Computed values

Cd6SeS3Te2 in C2 by revTPSS -> calculated E<sub>g</sub> 0.7 eV
CdHg<sub>2</sub>S<sub>2</sub>Se in No. 36 by Stillinger-Weber (force field) -> bulk elastic modulus 61 GPa
CaVZnF<sub>6</sub> in No. 149, biaxially strained by +2.4% in the (0001) plane by r2SCAN meta-GGA -> V/N 13 Å^3/atom
Pb<sub>4</sub>SSe<sub>2</sub>Te in No. 160, under 4 GPa by r2SCAN meta-GGA -> V/N 28 Å^3/atom
ZrNb<sub>5</sub>N<sub>6</sub> in No. 155 by r2SCAN meta-GGA -> E<sub>form</sub> -1.4 eV/atom
Cu<sub>3</sub>BiS<sub>4</sub> in No. 215 by HSE06 hybrid DFT -> lowest zone-center optical phonon frequency (negative if imaginary) 70.27 cm⁻¹
Cs<sub>2</sub>Rb<sub>2</sub>OAt<sub>2</sub> in No. 139 by PBE0 -> lowest zone-center optical phonon frequency (negative if imaginary) 27.31 cm⁻¹
AlB3N4 in P-43m, -1.5% uniaxial strain along [110], other dimensions held by DFT (PBEsol) -> strain energy per atom 3.439 meV atom⁻¹, uniaxial stress σ (positive in tension) -10.49 GPa